{"compound": "InGaAlN3", "space_group": "I4mm", "method": "SevenNet-0 (machine-learned potential)", "volume per atom [Å³/atom]": 11}